- hafnium zirconate (HfZrO4) [Pc], copper substituting for hafnium, polar orthorhombic phase, Hf and Zr in alternate (001) planes, charge -1, spin 1, about C1 symmetry, nucleus: O with 1 Cu at 2.09 Å, 1 Hf at 2.13 Å and 2 Zr at 2.13 to 2.25 Å, 2.09 Å from the atom with the most spin: r²SCAN on HSE06 geometries eQV_zz/h at the ¹⁷O nucleus -2.27 MHz, net spin within the atom's Voronoi cell 0.144 electrons
- rutile germanium oxide, germanium vacancy, charge -2, spin 1, about Ci symmetry, nucleus: O with 3 Ge at 1.86 to 1.93 Å, 2.55 Å from the atom with the most spin, mean of 2 alike: r²SCAN on HSE06 geometries eQV_zz/h at the ¹⁷O nucleus 7.27 MHz, net spin within the atom's Voronoi cell 0.030 electrons
- baddeleyite-type hafnium dioxide, carbon substituting for oxygen, charge +1, spin 1/2, on the O site with 3 Hf at a mean 2.08 Å, about C1 symmetry, nucleus: O with 3 Hf at 2.05 to 2.13 Å, 2.72 Å from the atom with the most spin: HSE06 hybrid DFT (remark: the sign means little, as η is near 1) eQV_zz/h at the ¹⁷O nucleus -0.76 MHz, quadrupole asymmetry parameter 0.95
- low quartz (silicon dioxide), chromium substituting for silicon, charge -1, spin 3/2, about C2 symmetry, nucleus: O with 2 Si at 1.61 to 1.62 Å, 3.76 Å from the atom with the most spin, mean of 2 alike: r²SCAN on HSE06 geometries eQV_zz/h at the ¹⁷O nucleus -5.13 MHz, net spin within the atom's Voronoi cell 0.001 electrons
- alpha-aluminium oxide, oxygen vacancy, charge -1, spin 1/2, about C1 symmetry, nucleus: O with 4 Al at 1.82 to 1.97 Å, 1.89 Å from the atom with the most spin: r²SCAN on HSE06 geometries (remark: this charge is never the stable one) eQV_zz/h at the ¹⁷O nucleus 2.25 MHz, net spin within the atom's Voronoi cell 0.044 electrons
- indium gallium zinc oxide (InGaZnO4) [P2/m], magnesium–fluorine complex (Mg_Zn–F_i), Ga and Zn ordered in rows, charge 0, spin 1/2, about C1 symmetry, nucleus: O with 1 Ga at 1.88 Å and 2 Zn at 1.97 to 2.02 Å, 2.27 Å from the atom with the most spin: r²SCAN on HSE06 geometries (remark: a lower, rearranged state exists) eQV_zz/h at the ¹⁷O nucleus -4.24 MHz, net spin within the atom's Voronoi cell 0.322 electrons
- bixbyite indium sesquioxide [Ia-3], zinc–vacancy complex (Zn_In–V_In), charge -1, spin 1/2, on the In site with 6 O at a mean 2.18 Å and the In site with 6 O at a mean 2.19 Å, about C1 symmetry, nucleus: O with 1 Zn at 2.13 Å and 3 In at 2.17 to 2.20 Å, 2.88 Å from the atom with the most spin: r²SCAN on HSE06 geometries (remark: the sign means little, as η is near 1) eQV_zz/h at the ¹⁷O nucleus 0.80 MHz
- HfSiO4 [I41/amd], vacancy of Si, charge +1, spin 3/2, about Cs symmetry, nucleus: O with 1 O at 1.31 Å and 2 Hf at 2.15 to 2.79 Å, 5.59 Å from the atom with the most spin: r²SCAN on HSE06 geometries (remark: this charge is never the stable one; a lower, rearranged state exists; the state is in doubt; the ground state is unsure) eQV_zz/h at the ¹⁷O nucleus -13.9 MHz, net spin within the atom's Voronoi cell 0.462 electrons